compound & case & method & average Bader charge of Gd [e] & average Bader charge of Hf [e] & average Bader charge of O [e] \\
\hline
HfO2 (polar orthorhombic Pca2₁) doped with Gd on 6.25% of the cation sublattice and charge-balanced by vacancies on 1.56% of O sites & on a (111) polar-phase template at -1% epitaxial strain, in its own energetically favored orientation, one Hf30Gd2O63 quasirandom configuration & r²SCAN+rVV10 & 2.19 & 2.72 & -1.37 \\